KPbAlCl6 [P312] by HSE06 => calculated direct band gap 5.08 eV, calculated band gap with SOC 4.44 eV, calculated smallest same-k valence-to-conduction gap with SOC 4.48 eV
LiCd2GaS4 [I-42m, tetragonal] by r2SCAN => electron effective mass in the ab plane 0.24 m_e, c-axis electron effective mass 0.25 m_e
TaAu3Zn2 [P4/mmm, tetragonal] by r2SCAN => reflectivity at 450 nm 46 %, reflectivity at 550 nm 49 %, reflectivity at 633 nm 63 %, reflectivity at 650 nm 67 %
Dy3Cu4Si4 [Immm, orthorhombic] by r2SCAN => V_zz(Cu) -2.05 ×10²¹ V/m², quadrupole asymmetry parameter for copper 0.64, Cu quadrupolar coupling magnitude 10.9 MHz, highest zero-field quadrupole resonance frequency of the Cu nuclei 5.80 MHz